| formula | system | functional | remark | result |
|---|---|---|---|---|
| an extra La atom in silicon-rich hydrogenated amorphous silicon nitride (SiN:H) with 13% H | charge +2, Fermi level at mid-gap, mean over cells' lowest sites | DD-PBE0 on r2SCAN geometries | not checked against measurements; the glass is a bond-switching model; charge or spin leaves the guest in some cells | solution energy (against a free La atom) -3.84 eV |
| rutile (TiO₂) | F_O center, total magnetic moment 0 μB for q = +1 and 1 μB for q = 0 | DD-r2SCAN | depends on the cell's size; the host also self-traps holes; such values missed their lab check | vertical emission energy if radiative (hole capture at charge 0) 2.19 eV |
| (101) surface of α-cristobalite SiO₂ with 4.9 Q³ silanols/nm² | band of the antisymmetric N-C stretch of CH3 bonded to N (mixed with the rock of CH3 bonded to N; the higher in wavenumber of 2 such; one mode per cell) at the reacting site after the step O-SiMe3* + ZrCp(NMe2)3 → O-Zr(C5H5)(NMe2)2* + SiMe3(NMe2) (earlier: SiMe3(NMe2) binds at O-H and loses NMe2 as HNMe2), slab model with a cell area of 1.6 nm² | rev-vdW-DF2 | not checked against measurements; the product may have lower forms | infrared intensity (per cell, field normal to the surface) 10 km/mol |
| H₂O(a) + Cl(a) → HCl(a) + OH(a) on Ni₂Al₃(101̄1) (Al-terminated) | - | harmonic transition-state theory on r2SCAN+rVV10//rev-vdW-DF2 | the same calculation in rev-vdW-DF2 missed its lab check on barriers | log10 of the backward rate constant in s⁻¹ (300 °C, per site at unit coverages) 12.0 |